Calculated properties

amorphous SiO2 with 4.1 OH/nm², band of the antisymmetric C-H stretch of CH3 bonded to C (2 modes per cell) at the reacting site after the step O-H* + SiMe3(OEt) → O-SiMe2(OEt)* + CH4, 1.5 nm² cell by rev-vdW-DF2 (remark: not checked against measurements; one small patch, and a learned potential made the glass; the product may have lower forms) -> infrared intensity (per cell, field normal to the surface) 5.7 km/mol